Compound & Symmetry & Theory & Assured density-of-states mass of the electrons in HSE06 [mₑ] \\
\hline
Sr2BeSb2 & Ibam & a calculation of masses (PBEsol's bands fitted to HSE06's, without spin-orbit coupling) & 0.76 \\